Calculated properties

Task: estimate the r2SCAN+rVV10 result for CsKZrS3 (space group No. 15).
Answer: mean electron effective mass 2.20 electron masses

Task: estimate the r2SCAN+rVV10 result for C12H18Cl4N2 (space group No. 2).
Answer: mean electron effective mass 12.00 electron masses

Q: What does r2SCAN+rVV10 give for C16H17N3O3 (space group P-1)?
A: The mean electron effective mass is 10.00 electron masses.

Q: What does r2SCAN meta-GGA give for Li3TlMg4F12 (space group Im-3)?
A: The mean electron effective mass is 1.40 electron masses.

Task: estimate the r2SCAN+rVV10 result for CsAsPo2 (space group No. 166).
Answer: mean electron effective mass 0.06 electron masses

Q: What does r2SCAN meta-GGA give for TlCdHfF7 (space group Cmcm)?
A: The mean electron effective mass is 0.98 electron masses.

Task: estimate the r2SCAN+rVV10 result for Ba3InP3 (space group No. 64).
Answer: mean electron effective mass 0.65 electron masses

Task: estimate the r2SCAN meta-GGA result for AgCu4(PO4)3 (space group No. 15).
Answer: mean electron effective mass 19.00 electron masses

Task: estimate the r2SCAN+U+rVV10 result for Ti2IBrCl2 (space group No. 31).
Answer: mean electron effective mass 8.00 electron masses

Q: What does r2SCAN+rVV10 give for Ni(ClO4)2 (space group R-3)?
A: The mean electron effective mass is 30.00 electron masses.

Q: What does r2SCAN+U give for Rb3Mn2Cl2F5 (space group No. 139)?
A: The mean electron effective mass is 0.48 electron masses.

Task: estimate the r2SCAN+rVV10 result for Cs3KMo2S8 (space group No. 164).
Answer: mean electron effective mass 2.00 electron masses